{"formula": "(110)-oriented Co2FeMn surface", "sg": "P4mm, #99", "case": "t_film = 3.4 Å", "xc": "SevenNet-0 (machine-learned potential)", "surface energy [J/m²]": 1.8}
{"formula": "(100)-oriented ordered Si1.5Ge0.5C surface", "sg": "I-4m2, #119", "case": "t_film = 8.1 Å", "xc": "DFT-PBE", "remark": "doubtful: it includes the strain energy of another functional's geometry", "surface energy [J/m²]": 1.1}
{"formula": "rock-salt SnTe", "sg": "Fm-3m", "case": "(110) surface, 9.1 Å film", "xc": "DFT-r2SCAN", "surface energy [J/m²]": 0.2}
{"formula": "(11-20)-oriented AlAs4BGa2 surface", "sg": "P3m1, #156", "case": "t_film = 3.8 Å", "xc": "DFT-PBEsol", "surface energy [J/m²]": 0.5}
{"formula": "(11-20)-oriented ordered In0.5Al0.5P0.5As0.5 surface", "sg": "R3m, #160", "case": "t_film = 6.1 Å", "xc": "DFT (LDA)", "surface energy [J/m²]": 0.9}
{"formula": "(010)-oriented AlMo3 surface", "sg": "Immm, #71", "case": "t_film = 4.4 Å", "xc": "SevenNet-l3i5 (machine-learned potential)", "surface energy [J/m²]": 2.1}
{"formula": "rock-salt HfC", "sg": "Fm-3m", "case": "(001) surface, 18.4 Å film", "xc": "WC", "remark": "doubtful: it includes the strain energy of another functional's geometry", "surface energy [J/m²]": 2.0, "measured": "HfC (phase not stated): mean surface energy 1.825 J/m² (1773 K, multiphase equilibrium)"}
{"formula": "Li2PdO2", "sg": "Immm", "case": "(010) surface, 3.8 Å film", "xc": "DFT-PBE", "surface energy [J/m²]": 0.6}
{"formula": "(010)-oriented brookite titanium dioxide surface", "case": "t_film = 13.8 Å", "xc": "DFT-PBEsol", "surface energy [J/m²]": 1.0, "measured": "TiO2 (brookite, Pbca): mean surface energy 1 J/m² (calorimetry)"}
{"formula": "(11-20)-oriented As2Ga3N surface", "sg": "P3m1, #156", "case": "t_film = 3.7 Å", "xc": "PET-OMAD-S (machine-learned potential)", "surface energy [J/m²]": 0.3}
{"formula": "Ba2TiNbS6", "sg": "P-3m1", "case": "(10-10) surface, 11.7 Å film", "xc": "WC", "remark": "doubtful: it includes the strain energy of another functional's geometry", "surface energy [J/m²]": 0.3}
{"formula": "MnFe2Ni3", "sg": "Pmmm", "case": "(110) surface, 8.1 Å film", "xc": "DFT-r2SCAN", "remark": "doubtful: it includes the strain energy of another functional's geometry", "surface energy [J/m²]": 2.0}
{"formula": "(11-20)-oriented Fe3Mn surface", "sg": "P-6m2, #187", "case": "t_film = 3.7 Å", "xc": "PW91", "remark": "doubtful: it includes the strain energy of another functional's geometry", "surface energy [J/m²]": 3.8}
{"formula": "(110)-oriented half-Heusler HfNiSi surface", "case": "t_film = 8.1 Å", "xc": "RPBE", "remark": "doubtful: it includes the strain energy of another functional's geometry", "surface energy [J/m²]": 2.1}
{"formula": "PdNiGeSi", "sg": "Pmn21", "case": "(100) surface, 8.4 Å film", "xc": "PET-OMat-S (machine-learned potential)", "surface energy [J/m²]": 1.2}
{"formula": "(101)-oriented bismuth oxyselenide surface", "sg": "I4/mmm, #139", "case": "t_film = 3.7 Å", "xc": "DFT (LDA)", "surface energy [J/m²]": 0.7}
{"formula": "(110)-oriented FeMnNiPd surface", "sg": "Pmm2, #25", "case": "t_film = 8.5 Å", "xc": "DFT (LDA)", "remark": "doubtful: it includes the strain energy of another functional's geometry", "surface energy [J/m²]": 2.4}
{"formula": "TiTaRuCo", "sg": "P4mm", "case": "(110) surface, 8.6 Å film", "xc": "DFT (LDA)", "remark": "doubtful: it includes the strain energy of another functional's geometry", "surface energy [J/m²]": 2.7}
{"formula": "(110)-oriented CuAu-type BiNa surface", "case": "t_film = 7.2 Å", "xc": "AM05", "surface energy [J/m²]": 0.4}
{"formula": "(100)-oriented marcasite-type copper diselenide surface", "case": "t_film = 15.0 Å", "xc": "rVV10", "remark": "doubtful: it includes the strain energy of another functional's geometry", "surface energy [J/m²]": 0.5}
{"formula": "InAl2PAs2", "sg": "Imm2", "case": "(100) surface, 8.2 Å film", "xc": "rSCAN", "remark": "doubtful: it includes the strain energy of another functional's geometry", "surface energy [J/m²]": 0.8}
{"formula": "(110)-oriented alpha-calcium surface", "case": "t_film = 11.7 Å", "xc": "DFT-r2SCAN", "surface energy [J/m²]": 0.6}
{"formula": "(100)-oriented ordered SnS0.5Se0.5 surface", "sg": "Pmn21, #31", "case": "t_film = 8.2 Å", "xc": "RPBE", "remark": "doubtful: it includes the strain energy of another functional's geometry", "surface energy [J/m²]": 0.1}
{"formula": "AuCu", "sg": "Pmmn", "case": "(100) surface, 4.2 Å film", "xc": "DFT-PBE", "remark": "doubtful: it includes the strain energy of another functional's geometry", "surface energy [J/m²]": 1.1}